Computed values

gaseous Bi(OMe)3 by PBE0-D3(BJ) -> Bi-O bond length (central atom to ligand) 2.053 Å, IAO partial charge of the central Bi atom 1.48 e, q_Bader(Bi), central atom 1.81 e
gaseous BiOCl, name: chlorooxobismuth by ωB97X-D3(BJ) -> r(Bi-O) 1.871 Å, r(Bi-Cl) 2.435 Å, ∠Cl–Bi–O 103 deg